formula & symmetry & theory & reflectance (450 nm) [%] & reflectance (550 nm) [%] & reflectance (633 nm) [%] & reflectance (650 nm) [%] \\
\hline
hexagonal YScAu & P-62m & r²SCAN & 47 & 44 & 54 & 55 \\
orthorhombic Sc6Ni5Ge & Cmmm & r²SCAN & 41 & 35 & 35 & 34 \\
tetragonal SrAu5In & I-4m2 & r²SCAN & 58 & 69 & 68 & 67 \\
orthorhombic Ca3Ru & Cmcm & r2SCAN+rVV10 & 53 & 57 & 60 & 61 \\
hexagonal Mo4ZnAlC2 & P-6m2 & r²SCAN & 44 & 46 & 55 & 56 \\
monoclinic Y4SbTe2Se & P2/m & r2SCAN+rVV10 & 25 & 22 & 23 & 25 \\
rhombohedral TaNi4Al3 & R-3m & r²SCAN & 47 & 47 & 49 & 52 \\
hexagonal AgZn3Al3 & P63/m & r²SCAN & 87 & 87 & 87 & 87 \\
hexagonal YPdAs & P63mc & r²SCAN & 52 & 55 & 56 & 56 \\
tetragonal SmIr2Ge2 & P4/nmm & r²SCAN & 43 & 50 & 52 & 53 \\
cubic ScNiCuAl & F-43m & r²SCAN & 36 & 49 & 52 & 54 \\
orthorhombic ZrFe5B2 & Immm & r²SCAN & 52 & 58 & 60 & 60 \\